First-principles data

hcp tantalum (space group P63/mmc)
functional: PBE
remark: doubtful: it includes the strain energy of another functional's geometry
energy per atom referenced to the P42/mnm structure: 285.1 meV atom⁻¹

wurtzite magnesium oxide
functional: rigid-ion Morse (force field)
energy per atom referenced to the P42/mnm structure: -31.03 meV atom⁻¹

beryllium oxide (BeO) (space group F-43m)
functional: PBE+D3
remark: doubtful: it includes the strain energy of another functional's geometry
energy per atom referenced to the P42/mnm structure: -32.84 meV atom⁻¹

nickel bromide (NiBr2) (space group P-3m1), C2/m starting geometry
functional: rev-vdW-DF2
remark: doubtful: the cells may be in different spin or electronic states, so their differences needn't come from the stated change
energy per atom referenced to the P42/mnm structure: -75.90 meV atom⁻¹

wurtzite zinc oxide (space group P63mc)
functional: PBE+D3
remark: doubtful: it includes the strain energy of another functional's geometry
energy per atom referenced to the P42/mnm structure: -30.14 meV atom⁻¹

chromium(II) bromide (CrBr2) (space group P-3m1)
functional: LDA
remark: doubtful: it includes the strain energy of another functional's geometry
energy per atom referenced to the P42/mnm structure: 25.84 meV atom⁻¹